compound; case; theory; remark; lg(r_net / s⁻¹) per site, competing pathways excluded, T = 150 °C; lg(r_net / s⁻¹) per site, competing pathways excluded, T = 250 °C; lg(r_net / s⁻¹) per site, competing pathways excluded, T = 350 °C
amorphous SiO2 with a methylated surface, used as a model of SiOCH, having 2.8 Si-CH3 and 1.4 OH per square nanometer; "reaction [C2H3O2]* + Ru(EtCp)(NC4H4) → EtCp* + [C2H3O2]Ru(NC4H4) (Ru(EtCp)(NC4H4) = (ethylcyclopentadienyl)(pyrrolyl)ruthenium) at a full inhibitor layer of acetic acid (bound by AcOH + OH* → C2H3O2* + H2O; 0.7 per nm²), 1.45 nm² supercell, gas pressure 10 Pa"; transition-state theory on rev-vdW-DF2//r²SCAN+rVV10; "not checked against measurements; a higher saddle may lie on the way; from a constrained structure, not a true saddle; one patch of a glass that a learned potential made; the by-product is still bonded; the constraint may raise the top; the slab may have a lower form; with estimated vibrations"; -40.4; -33.1; -28.1